Computed values

crystal	symmetry	case	method	remark	isotropic ¹⁷⁷Hf hyperfine coupling a [MHz]	axial ¹⁷⁷Hf hyperfine coupling b (A∥ = a + 2b) [MHz]
HfO2	Pca21	F on O's site next to Y on Hf's site, charge -1, spin 1/2, on the O site with 3 Hf at a mean 2.10 Å, about C1 symmetry, nucleus: Hf with 6 O at 2.07 to 2.40 Å and 1 F at 2.16 Å, with the most spin	r2SCAN on HSE06 geometries	hardly checked against measurements for such a metal; this charge is never the stable one; the electron may be partly the host's own; the orbital term is left out, and may be large; the isotropic part lacks core polarization	-4.01	5.63